DFT results

When Mg2CdHgS2Se2 (Pmm2) (+3% biaxial strain in the (010) plane) is calculated with r²SCAN, the softest optical mode frequency at q = 0 (negative if unstable) is 29.46 cm⁻¹, the orientationally averaged electronic relative permittivity ε_r,∞ is 5.520 and the mean long-wavelength refractive index is 2.349.
We ran WC on tetragonal YNiHgGe2 (I-4m2) and found that its DOS within ~0.2 eV of E_F is 0.263 states/eV per atom.